Calculated properties

r2SCAN gives tetragonal Hf1 Rh2 Zn1 (P4/mmm, tetragonal) an E_f of -0.88 eV atom⁻¹.
PBEsol predicts that tetragonal Ba3 O4 Pd1 (I4/mmm, tetragonal) has an E_f of -2.13 eV atom⁻¹.